Simulation summary

Within HSE06, C on N's site next to Ca on Al's site in wurtzite AlN (P63mc) (charge -1, spin 1/2, about C3v symmetry, nucleus: Al with 4 N at 1.87 to 1.89 Å, 4.16 Å from the atom with the most spin, mean of 6 alike) (remark: the isotropic part lacks core polarization) is found to have a ²⁷Al isotropic hyperfine coupling constant of 1.00 MHz and a ²⁷Al anisotropic hyperfine constant b (A∥ = a + 2b) of 0.47 MHz.